Calculated properties

Ga4PAs3 [R3m] by DFT-r2SCAN => crystal density 5.023 g/cm^3, mean nearest-neighbor separation 2.415 Å, cell length a 3.968 Å, lattice constant c 38.88 Å, mean distance between the gallium site and the 4 closest atoms 2.430 Å
LuSi2NbO8 [I-4m2] by DFT-PBE => average volume per atom 11.2 Å3/atom